First-principles data

At the r2SCAN on HSE06 geometries level, interstitial Li paired with a substitutional Y impurity at the Hf site in monoclinic hafnia in P2$_{1}$/c, No. 14 (charge +1, spin 1/2, about C1 symmetry, nucleus: O with 2 Hf at 2.10 to 2.23 Å and 1 Y at 2.28 Å, with the most spin) (remark: a lower, rearranged state exists; in a test radical the isotropic part was over 25% off the all-electron value) shows a Fermi contact hyperfine coupling a$_{iso}$ of ¹⁷O of -75.1 MHz and an electron–nuclear dipolar coupling constant T for ¹⁷O (A∥ = A$_{iso}$ + 2T) of -97.1 MHz. At the PBEsol on HSE06 geometries level, interstitial Cu paired with a substitutional Ga impurity at the Al site in α-aluminum oxide in R$\bar{3}$c, No. 167 (charge +2, spin 1/2, about C1 symmetry, nucleus: O with 4 Al at 1.90 to 2.10 Å and 1 Cu at 2.00 Å, 2.0 Å from the atom with the most spin) shows a Fermi contact hyperfine coupling a$_{iso}$ of ¹⁷O of -14.1 MHz, an electron–nuclear dipolar coupling constant T for ¹⁷O (A∥ = A$_{iso}$ + 2T) of -10.2 MHz, a C$_{Q}$(¹⁷O) of 1.91 MHz and a net unpaired spin inside the atomic Voronoi polyhedron of 0.055 electrons. According to PBEsol on HSE06 geometries, a substitutional Si impurity at the Zr site paired with a substitutional C impurity at the O site in m-zirconium dioxide (charge -1, spin 1/2, on the O site with 4 Zr at a mean 2.21 Å, about C1 symmetry, nucleus: O with 3 Zr at 2.03 to 2.13 Å, 2.71 Å from the atom with the most spin) (remark: this charge is never the stable one) has a Fermi contact hyperfine coupling a$_{iso}$ of ¹⁷O of -6.80 MHz, an electron–nuclear dipolar coupling constant T for ¹⁷O (A∥ = A$_{iso}$ + 2T) of -2.64 MHz, a C$_{Q}$(¹⁷O) of -1.14 MHz and a net unpaired spin inside the atomic Voronoi polyhedron of 0.019 electrons.